First-principles data

amorphous SiO2 after drying, with exposed, strained Si and a free OH coverage of 1.4 per nm², reaction RuO4 → RuO3* + O* (opening one of the surface's Si-O bonds), cell footprint 1.45 nm², gas pressure set to 10 Pa by transition-state theory on HSE06-D3(BJ)//r2SCAN+rVV10 (remark: r2SCAN+rVV10 missed its lab check on sticking probabilities; a higher saddle may lie on the way; an unconfirmed saddle; one patch of a glass that a learned potential made; the slab has a lower form; with estimated vibrations) → log k (base 10, k in s⁻¹) for the surface reaction from the adsorbed state at 250 °C 7.7
clean ruthenium (0001) surface, reaction Hf(NEtMe)4 → Hf(NEtMe)3* + NEtMe* (Hf(NEtMe)4 = tetrakis(ethylmethylamido)hafnium) at a full inhibitor layer of butylphosphonic acid (bound by BuPO3H2 → PC4H10O3* + ½ H2; 5.7 per nm²), cell footprint 1.57 nm², gas pressure set to 10 Pa by transition-state theory on optB88-vdW//r2SCAN+rVV10 (remark: not checked against measurements; a surface atom is drawn up, over an unknown barrier; from a constrained structure, not a true saddle; the reference layer relaxed to a lower form; the top may be a constrained point on the way into the layer; with estimated vibrations) → log k (base 10, k in s⁻¹) for the surface reaction from the adsorbed state at 250 °C -55.7
OH-terminated amorphous HfO2 (6.7 OH nm⁻²), reaction [C4H10N]* + HfCl4 → Cl* + [C4H10N]HfCl3 at a full inhibitor layer of butylamine (bound by BuNH2 + OH* → C4H10N* + H2O; 4.2 per nm²), less one molecule per cell,, cell footprint 1.19 nm², gas pressure set to 10 Pa by transition-state theory on optB88-vdW//r2SCAN+rVV10 (remark: not checked against measurements; from a constrained structure, not a true saddle; one patch of a glass that a learned potential made; the constraint may raise the top; the products lie above the transition state; with estimated vibrations) → log k (base 10, k in s⁻¹) for the surface reaction from the adsorbed state at 250 °C 4.0
amorphous Si3N4 with surface densities of 4.3 NH2 and 4.3 NH per nm², reaction RuCpEt(CO)2 → RuC9H10O2* (in which the surface's Si-N bond parts; RuCpEt(CO)2 = dicarbonyl(cyclopentadienyl)(ethyl)ruthenium) at a full inhibitor layer of acetylacetone (enol) (bound by Hacac + NH2* → C5H7O2* + NH3; 3.4 per nm²), less one molecule per cell,, cell footprint 1.16 nm², gas pressure set to 10 Pa by transition-state theory on rev-vdW-DF2//r2SCAN+rVV10 (remark: not checked against measurements; its edge-sharing tetrahedra may be unusually reactive; one patch of a glass that a learned potential made; the slab has a lower form; with estimated vibrations) → log k (base 10, k in s⁻¹) for the surface reaction from the adsorbed state at 250 °C -9.5